{"compound": "tetragonal MnFeCo2 intermetallic", "space_group": "#99", "system": "+1% axial strain along [100] at fixed cross-section", "method": "DFT (PBEsol)", "remark": "doubtful", "density of states within about 0.2 eV of the Fermi level [states/eV per atom]": 1.467, "mean Fermi velocity [10⁵ m/s]": 2.592, "spin polarisation near the Fermi level [%]": -17.33, "largest spin moment on one atom [μB]": 1.662, "energy relative to the unstrained cell [meV/atom]": 0.959, "uniaxial stress, positive in tension [GPa]": 3.334}